First-principles data

compound	case	theory	remark	molecular adsorption energy (negative if bound) [eV]
a-SiO2 (4.1 OH/nm²)	MoOF4 adsorbed on a full inhibitor layer of (dimethylamino)trimethylsilane (bound by SiMe3(NMe2) + H* → SiC3H9* + C2H7N; 2.8 per nm²), less one molecule per cell,, cell footprint 1.45 nm²	r²SCAN+rVV10	not checked against measurements; one patch of a glass that a learned potential made; the slab has a lower form	-0.84